Simulation summary

At the PBEsol level, cubic trinickel aluminide (Ni3Al) (Pm-3m, no. 221) (L12, (111)[1-10] shear, remaining stress components relaxed to zero) shows an initial shear modulus of 67 GPa.